{"compound": "S₂W", "system": "2D slab", "method": "PBE", "a-axis lattice constant [Å]": 3.187, "nearest-neighbor distance averaged over all atoms [Å]": 2.420, "vertical distance between the top and bottom atoms [Å]": 3.143, "shortest center-to-vertex distance in the W coordination polyhedron [Å]": 2.420, "distance from W to its farthest first-shell neighbor [Å]": 2.420}
{"compound": "Ba2ZrMoO6", "space_group": "Fm-3m", "system": "-3.6% uniaxial strain along [111], other dimensions held", "method": "LDA", "total magnetic moment per atom [μB/atom]": 0.00}
{"compound": "Fe₂PtRu", "space_group": "P4/mmm, no. 123", "system": "biaxial ε∥ = -0.5%, (001) plane", "method": "PET-OMat-S (machine-learned potential)", "ΔE vs. the undeformed cell [meV atom⁻¹]": 0.388, "mean in-plane normal stress in the tension-positive convention [GPa]": -0.963}
{"compound": "Co₂LaSi", "space_group": "R3̄m, no. 166", "method": "PBE", "density of states within about 0.2 eV of the Fermi energy [states/eV per atom]": 0.937, "average vF [10⁵ m/s]": 2.381}
{"compound": "Al₃CoCuRu", "space_group": "Amm2, no. 38", "system": "-2.4% axial strain in the [100] direction", "method": "PBE", "V/N [Å3/atom]": 12.8}
{"compound": "ordered Sn₀.₂Ge₀.₂Si₀.₆", "space_group": "R3m, no. 160", "method": "r2SCAN", "formation energy from the elements [eV/atom]": 0.12}
{"compound": "Y2InSn5", "space_group": "I4/mmm", "method": "PBE", "D_calc [g/cm^3]": 7.033, "nearest-neighbor distance averaged over all atoms [Å]": 3.321, "a-axis lattice constant [Å]": 6.709, "c-axis length [Å]": 9.296, "mean bond length between the Sn site and its 12 nearest neighbours [Å]": 3.332}
{"compound": "Co4SiGe3", "space_group": "R3", "system": "+2% biaxial strain in the (0001) plane", "method": "PBE", "V/N [Å3/atom]": 12.4}